Calculated properties

When Rh$_5$MoMg$_4$ (P4/mmm) is calculated with DFT-r2SCAN, the volume is 14.6 Å³/atom.